{"compound": "ZnSc2O4", "space_group": "Fd-3m", "system": "Al on Zn's site, in the growth that favours it most", "method": "r²SCAN with HSE06 band edges", "formation energy with the Fermi level at midgap [eV]": -0.18}